Calculations on a neutral O vacancy (next to 1 Mg and 3 Zn) in MgZnO2 [P3m1] (under +1.5% of biaxial strain in the (0001) plane, 36-atom cell) with LDA yield an average outward displacement of the defect's nearest neighbors of -0.114 Å and a largest displacement of a host atom of 0.216 Å.
With GGA-PBEsol, we obtain for a neutral Si-on-Mg antisite in Mg2SiO4 [Fd-3m] (28-atom cell) an average outward displacement of the defect's nearest neighbors of 0.082 Å and a largest displacement of a host atom of 0.315 Å.
Calculations on neutral Va_S in 2H-TaS2 (supercell size: 24 atoms) with PBE+D3(BJ) yield an average outward displacement of the defect's nearest neighbors of 0.177 Å and a largest displacement of a host atom of 0.411 Å.
Calculations on neutral Ni_Fe in Ni3CoFe4 [Cmmm] (supercell size: 32 atoms) with GGA-PBE yield an average outward displacement of the defect's nearest neighbors of -0.015 Å and a largest displacement of a host atom of 0.031 Å.
With GGA-PBE, we obtain for neutral Va_N (next to 6 Ti) in Ti2HfN3 [P-3m1] (supercell size: 24 atoms) an average outward displacement of the defect's nearest neighbors of 0.077 Å and a largest displacement of a host atom of 0.077 Å.
With r²SCAN, we obtain for neutral Va_Mg in Zn2MgAs2P4 [P-42m] (supercell size: 36 atoms) an average outward displacement of the defect's nearest neighbors of -0.136 Å and a largest displacement of a host atom of 0.866 Å.
With GGA-PBE, we obtain for neutral Si_Sn in SiSn [P3m1] (supercell size: 36 atoms) an average outward displacement of the defect's nearest neighbors of -0.189 Å and a largest displacement of a host atom of 0.203 Å.
Calculations on a neutral Ge-on-Be antisite (5-fold site) in CaBe2Ge2 [P4/nmm] (30-atom cell) with GGA-PBE yield an average outward displacement of the defect's nearest neighbors of 0.168 Å and a largest displacement of a host atom of 0.230 Å.
Calculations on neutral Va_Fe in FeNaO2 [P4_12_12] (supercell size: 32 atoms) with GGA-PBEsol yield an average outward displacement of the defect's nearest neighbors of 0.369 Å and a largest displacement of a host atom of 0.729 Å.
With GGA-PBEsol, we obtain for neutral Va_N (site 2 of 2) in Ti2CN [P-3m1] (supercell size: 48 atoms) an average outward displacement of the defect's nearest neighbors of 0.074 Å and a largest displacement of a host atom of 0.075 Å.
With rVV10, we obtain for a neutral Sn vacancy in SnGeSe2 [Pmn21] (32-atom cell) an average outward displacement of the defect's nearest neighbors of -0.008 Å and a largest displacement of a host atom of 0.585 Å.
With GGA-PBE, we obtain for neutral Va_Mg (site 1 of 2) in Zn3MgO4 [Cm] (supercell size: 32 atoms) an average outward displacement of the defect's nearest neighbors of 0.204 Å and a largest displacement of a host atom of 0.229 Å.